First-principles data

PBEsol on r2SCAN+rVV10 geometries predicts that an unsupported (101) nanosheet comprising 6 cationic layers of t-ZrO2 (P42/nmc) (indexed on a 3.6 × 3.6 × 5.2 Å cell, with 2 H2O taken up on each face, doped with 1 La for Zr and 1 interstitial H per 45 Å² cell, dopants in the outermost cation layer) (remark: the same calculation in r2SCAN+rVV10 missed its lab check; includes a lasting rearrangement of the host) has a segregation energy from the film's middle (negative if favorable) of -1.769 eV per La.
LDA on r2SCAN+rVV10 geometries predicts that a free-standing (-111) film of 6 cation layers cut from monoclinic (P21/c) Hf0.5Zr0.5O2 (Hf and Zr in alternate planes, 2×1 cell, bare, doped with 2 La for Hf and 1 O vacancy per 88 Å² cell, dopants in the second cation layer) (remark: the same calculation in r2SCAN+rVV10 missed its lab check) has a segregation energy from the film's middle (negative if favorable) of -0.201 eV per La.
r2SCAN on r2SCAN+rVV10 geometries gives a slab model of the antipolar orthorhombic Pbca HfO2 (001) surface (free-standing, 6 cation layers) (planes indexed in a 10.0 Å × 5.2 Å × 5.0 Å cell, no surface passivation, 2 substitutional La (Hf site, top cation layer) and 1 vacant O site per 52 Å² cell) (remark: the same calculation in r2SCAN+rVV10 missed its lab check) a segregation energy from the film's middle (negative if favorable) of -1.191 eV per La.